USc2Ti2Pt5 (Cmcm); r2SCAN meta-GGA; density 12.63 g/cm3; E_hull (compound itself excluded from the hull) 29 meV/atom; cohesive energy of the solid 6.21 eV atom⁻¹; density of states at the Fermi energy 0.87 per eV per atom
MnTi6TeO16 (Pmmm); r²SCAN+U; density 4.69 g/cm3; E_hull (compound itself excluded from the hull) 18 meV/atom
manganese rhenium chloride (MnReCl6) (R3); r²SCAN+U; density 3.89 g/cm3; E_hull (compound itself excluded from the hull) 36 meV/atom
titanium telluride (Ti3Te) (Pm-3n), non-spin-polarized; r2SCAN meta-GGA; density 6.48 g/cm3; cohesive energy of the solid 4.45 eV atom⁻¹; density of states at the Fermi energy 1.451 per eV per atom